Calculated properties

crystal & case & theory & remark & result \\
\hline
monoclinic hafnium(IV) oxide & Se_{O} center, 3-fold Hf-coordinated O site, mean distance 2.08 Å, total magnetic moment 1 μB for q = +3 and 0 μB for q = +2 & r2SCAN & it has rearranged away from the named sites; one charge is never the lowest (negative U); such values missed their lab check & Franck–Condon shift dFC in charge state +3, from the geometry of charge state +2 0.91 eV; Huang-Rhys parameter for charge state +3, from the relaxed geometry of charge state +2 27; accepting-mode phonon energy ħΩ for charge state +3, along the +3/+2 configuration coordinate 26 meV; Franck–Condon shift dFC in charge state +2, from the geometry of charge state +3 0.98 eV; Huang-Rhys parameter for charge state +2, from the relaxed geometry of charge state +3 34; accepting-mode phonon energy ħΩ for charge state +2, along the +3/+2 configuration coordinate 23 meV \\
β-trisilicon tetranitride & O_{N} center, 3-fold Si-coordinated N site, mean distance 1.73 Å, total magnetic moment 1 μB for q = 0 and 0 μB for q = -1 & DD-r2SCAN & one charge is never the lowest (negative U); such values missed their lab check & Franck–Condon shift dFC in charge state 0, from the geometry of charge state -1 1.29 eV; Huang-Rhys parameter for charge state 0, from the relaxed geometry of charge state -1 24; accepting-mode phonon energy ħΩ for charge state 0, along the 0/-1 configuration coordinate 48 meV; Franck–Condon shift dFC in charge state -1, from the geometry of charge state 0 1.33 eV; Huang-Rhys parameter for charge state -1, from the relaxed geometry of charge state 0 24; accepting-mode phonon energy ħΩ for charge state -1, along the 0/-1 configuration coordinate 50 meV \\
α-quartz silicon(IV) oxide & C_{i} center, μ_tot(q = -1) = 1 μB, μ_tot(q = -2) = 0 μB & HISS & such values missed their lab check & Franck–Condon shift dFC in charge state -1, from the geometry of charge state -2 1.40 eV; Huang-Rhys parameter for charge state -1, from the relaxed geometry of charge state -2 25; accepting-mode phonon energy ħΩ for charge state -1, along the -1/-2 configuration coordinate 49 meV; Franck–Condon shift dFC in charge state -2, from the geometry of charge state -1 1.43 eV; Huang-Rhys parameter for charge state -2, from the relaxed geometry of charge state -1 23; accepting-mode phonon energy ħΩ for charge state -2, along the -1/-2 configuration coordinate 53 meV \\